zinc blende gallium monophosphide [F$\bar{4}$3m], (110) facet, 7.8 Å thick film | DFT (LDA) | surface energy: 1.0 J/m² [lab value: surface energy = 0.94 J/m² ((110) face, fracture energy, fracture experiments)]
L12 CuNi$_{3}$, (111) facet, 4.0 Å thick film | DFT (r2SCAN) (remark: doubtful: it includes the strain energy of another functional's geometry) | surface energy: 2.0 J/m²
rutile titanium(IV) oxide [P4$_{2}$/mnm], (100) facet, 11.5 Å thick film | DFT (r2SCAN) (remark: doubtful: it includes the strain energy of another functional's geometry) | surface energy: 1.0 J/m² [lab value: TiO2 (rutile, P42/mnm): mean surface energy = 2.2 J/m² (calorimetry)]
C$_{3}$Nb$_{4}$V$_{2}$ [C2/m], (110) facet, 6.0 Å thick film | DFT (PBE) | surface energy: 3.0 J/m²